Calculated properties

Calculations on rutile GeO<sub>2</sub> in P4<sub>2</sub>/mnm (under uniaxial strain of +2% in the [100] direction) with PBEsol yield an energy relative to the unstrained cell of 1.915 meV/atom and a uniaxial stress, positive in tension of 3.649 GPa. With r2SCAN, we obtain for AlInZn<sub>3</sub>O<sub>6</sub> in R3m a volume of 11.5 Å³ per atom. Calculations on a nanosheet of GeSe (under an in-plane biaxial strain of -1.5%) with HSE06 yield an ionization potential of 4.14 eV. Calculations on ordered Zn<sub>0.25</sub>Cd<sub>0.25</sub>Hg<sub>0.5</sub>S<sub>0.5</sub>Te<sub>0.5</sub> in P3m1 (biaxially strained by +2% in the (0001) plane, cell otherwise fixed) with LDA yield a mean distance to the nearest neighbour of 2.533 Å, a shortest distance from S to its first shell of neighbours of 2.313 Å and a longest distance from S to its first shell of neighbours of 2.622 Å.